Simulation summary

When MgLaPtIn$_3$ (Pmma) ((001)-plane biaxial strain: -1.5%) is calculated with r²SCAN, the near-Fermi-level density of states (DOS, window half-width ≈ 0.4 eV) is 0.323 states/eV per atom, the strain energy is 5.308 meV atom⁻¹ and the avg. in-plane stress (+ = tension) is -2.511 GPa.
When C5H10N10O2 (P-1) (at 0.5 GPa) is calculated with DFT-LDA (remark: doubtful), the electron effective mass is 5.90 m_0.
When MnFe$_4$Pt$_3$ (Pm) ((001)-plane biaxial strain: -1%) is calculated with r²SCAN, the volume is 13.6 Å3/atom.
When SnBiSe$_3$ (R$\bar{3}$) is calculated with r²SCAN+D3(BJ), the volume is 29.4 Å3/atom.
When Co2Pt2Ni3Al7 (P4/mmm) is calculated with HISS, the calculated band-gap energy is 0.00 eV.
We ran r²SCAN+D3(BJ) on HfZr$_2$TaSe$_8$ (P2/m) and found that its lattice parameter along the a axis is 6.406 Å, its lattice constant b is 3.690 Å, its unit-cell edge length c is 12.39 Å, its crystal density is 6.653 g/cm3, its mean nearest-neighbour distance is 2.639 Å and its conventional-cell β is 90.10 deg.
We ran HSE on TiV$_4$Cr (F$\bar{4}$3m) and found that its volume is 13.5 Å3/atom.
We ran LDA (VWN)+SOC on a 2D sheet of ZrSnSe$_4$ (in-plane strain: -0.5%, biaxial) and found that its near-Fermi-level density of states (DOS, window half-width ≈ 0.2 eV) is 0.225 states/eV per atom.